* InGaZnO4 (amorphous), Ga atom (bonded to 4 O; 2.81 Å from the defect) at an O vacancy holding one H (charge -1; as H on metal; the missing O was bonded to 2 Ga and 1 Zn; nearest metals In at 2.0 Å, In at 2.1 Å, In at 2.4 Å, Ga at 2.8 Å and Ga at 3.5 Å): r2SCAN (remark: such values missed their lab check; a learned potential made the glass; it may ionize in a larger cell; metals trap two of the electrons, and in HSE06 such forms are almost never as stable as charge +1) ⁷¹Ga C_Q 23.8 MHz, EFG asymmetry parameter η 0.47